Computed values

Calculations on CH4 adsorbed on fluorinated wurtzite ZnO(0001), with 5.6 bridging F per nm² (adsorbed without dissociation, 0.92/nm²) with r²SCAN+rVV10 (remark: not checked against measurements; the slab has an unscreened polarization field) yield an E_slab+ads − E_slab − E_ads,free of -0.35 eV.
With ωB97M-V/SMD//B3LYP-D4, we obtain for the first intermediate along the pathway for aqueous Si–O cleavage by HF in SiO2 modeled as the Si(OH)2F-OSiH3 cluster (2 further explicit waters, etchant at 1 mol/L, associative path; at this point: adduct) a WBI(Si–O_leaving) of 0.69, a charge of the central Si in Knizia's intrinsic atomic orbital scheme of 1.96 e and an IAO charge on the leaving O of -1.02 e.
With G0W0@ωB97X-D3(BJ)//ωB97X-D3(BJ), we obtain for gaseous GeMe(CF3) (name: methyl(trifluoromethyl)germanium) an electron binding energy of occupied level 7, numbered downward from the highest with degenerate levels taken together of 16.1 eV, an electron binding energy of occupied level 8, numbered downward from the highest with degenerate levels taken together of 16.3 eV, an electron binding energy of occupied level 9, numbered downward from the highest with degenerate levels taken together of 19.3 eV and an electron binding energy of occupied level 10, numbered downward from the highest with degenerate levels taken together of 19.5 eV.
With RPBE ΔSCF on r²SCAN+rVV10 geometries, we obtain for a surface Ni atom (bonded to H and 9 Ni; level with the adsorbate-free surface's top heavy atom; one of 2 alike) beside the adsorbed product of the step N2H4 → NHNH2* + H* (N2H4 dissociates at a bond to H) on bare Ni(111) (coverage 1.20 per nm²) (remark: the product may have lower forms; about the mean of a spin-split line) a ΔE_B(Ni 2p3/2) relative to the substrate line of -0.19 eV.
With r2SCAN, we obtain for Ni substituting for In at the P core of the full 60° dislocation in InP [F-43m] (Burgers vector 1/2⟨110⟩, line along ⟨110⟩, glide plane (111), core structure: glide set, with a 5/7 ring and a single period, one defect per 16.7 Å of line) a nearest-neighbour distance of Ni in the bulk, charge state -1 of 2.32 angstrom, a Löwdin partial charge of Ni in the bulk for the -1 charge state of 0.86 e and a Hirshfeld magnetic moment of Ni in the bulk in charge state -1 of 1.29 Bohr magnetons.
Calculations on an O atom (bonded to C, and to La of the surface; accepting an H bond from O) of intact adsorbed HCOOH on hydroxylated hexagonal La2O3(0001), with 10.0 OH per nm² (coverage 0.83 per nm²) with PBEsol ΔSCF on r²SCAN+rVV10 geometries (remark: not checked against measurements; one of several forms of this termination; the surface is metastable, as it has a lower form; at best metastable, as a reacted form is lower; a bond of the surface opens; a little less sure, as it converged slowly) yield an O 1s core-level shift (CLS) from the line of O bound to C in gas-phase HCOOH of -4.42 eV.
With PBE0-D3(BJ)/SMD//B3LYP-D4 with no outer waters, we obtain for the aqueous conversion of [Ge(C2O4)(H2O)] (distorted trigonal pyramidal, singlet, ligand bound by 2 carboxyl O) to [Ge(C2O4)(H2O)2] (seesaw, singlet, ligand bound by 2 carboxyl O) (balanced by liquid water; ligand, in any protonation state: oxalate) (remark: not checked against measurements) a standard free energy change ΔG° at 25 °C of 8.3 kJ/mol.
With HSE06 (relaxed in HSE06), we obtain for F on O's site in amorphous In-Ga oxide (In:Ga = 1:5) (at an O site originally bonded to Ga at 1.85 Å, Ga at 1.85 Å, Ga at 1.89 Å, Fermi level at the conduction band minimum, against ½F2 and ½O2) (remark: a learned potential made the glass; not checked against measurements; one site in one model; includes a lasting rearrangement of the glass) a defect formation energy E^f[X^q] for q = +1 of 0.10 eV.
Calculations on the reactant complex of the gas-phase ligand exchange Sn(N(CH3)2)4 + SiH2Cl2 → Sn(N(CH3)2)3Cl + SiH2ClN(CH3)2 (singlet state) with ωB97M-V//ωB97X-D3(BJ) (remark: not checked against measurements) yield a H − H(separated reactants) at 298 K of -36.5 kJ/mol.
With r²SCAN+rVV10, we obtain for a gain peak (mostly the O-H stretch of hydrogen-bonded OH bonded to Si) in the infrared difference spectrum (after less before, reacting groups only, field normal to the surface, 20 cm-1 line width) of the step O-SiH2(NEt2)* + H2O → O-SiH2(OH)* + HNEt2 (earlier: SiH2(NEt2)2 binds at O-H and loses NEt2 as HNEt2) on InGaZnO4 (amorphous, surface OH: 6.9 nm⁻²) (1.2 nm² supercell) (remark: not checked against measurements; one small patch, and a learned potential made the glass; the product may have lower forms) an integrated absorption intensity A gained per cell, as for one IR line of equal height of 17 km/mol.
With r²SCAN+rVV10//rev-vdW-DF2, we obtain for the reaction Al(N(CH3)2)(acac)* → Al(acac)* + N(CH3)2* on Al/Cu-terminated θ-CuAl2(101) (acac: acetylacetonate) (remark: this method puts whole depositions too far uphill) a reaction energy for separately adsorbed reactants and products of 0.45 eV.
Calculations on the etch step (*O)3Si(CH3) + HCl(g) → (*O)2SiCl(CH3) + *OH (HCl breaking the Si-O back bond) on α-cristobalite SiO2(101) with 4.9 Si-CH3 per nm² (1.63 nm² cell) with HSE06-D3(BJ)//r²SCAN+rVV10 with a CCSD(T) cluster correction (remark: not checked against measurements) yield a ΔE_ads prior to reaction (< 0 when bound) of -0.33 eV and a ΔE (separated reactants → product) of 0.77 eV.